Computed values

| formula | space group | system | method | result |
|---|---|---|---|---|
| trigonal S5Se3Sn4 | #156 | (0001)-plane biaxial strain: -1.5% | PBE+D3(BJ) | ε⊥ (normal to the (0001) plane) 1.176 % |
| tetragonal InSSeTl | #123 | - | DFT-PBE | average volume per atom 25.3 Å³/atom |